First-principles data

When Gd$_3$InO$_6$ (R-3) is calculated with r2SCAN (remark: without LO-TO splitting), the highest zone-center phonon frequency is 593 cm-1.
When MnFeF$_5$ (C2/c) is calculated with r2SCAN+U (remark: without LO-TO splitting), the highest zone-center phonon frequency is 598 cm-1.
When Ba5V3O12Cl (P63/m) is calculated with r2SCAN (remark: without LO-TO splitting), the highest zone-center phonon frequency is 884 cm-1.
We ran r2SCAN on Pb$_2$LuAl$_3$O$_8$ (Pn-3m) (remark: has imaginary modes; without LO-TO splitting) and found that its highest zone-center phonon frequency is 1014 cm-1.